DFT results

compound	symmetry	theory	remark	result
CsK2HgBr5	Immm	r²SCAN+rVV10 shifted to the HSE06 gap	-	calculated energy difference ΔE (absorption onset minus band gap) 0.59 eV; E_onset (direct absorption, α = 10/μm) 3.72 eV; α_dir(589 nm) 0.00 per μm; ideal solar conversion efficiency of a 0.5 micron thick PV cell without phonon-assisted absorption 3.7 %
hexagonal CeAuIn	P6̄2m, hexagonal	r2SCAN meta-GGA	-	absolute local spin moment on Ce including SOC 1.00 μB; total spin moment (SOC included) 1.06 μB per formula unit
Ba2SrPbSe4	P2/m	r²SCAN+rVV10	-	average electron effective mass 0.47 m_e
Ni4Pt5	I4/mmm	r2SCAN meta-GGA	metallic, and in good metals electrons carry most of the heat	K/G 2.53; vl 4.61 km/s; vt 2.35 km/s; average sound velocity 2.63 km/s; TD 329 K; minimum phonon thermal conductivity 0.91 W/mK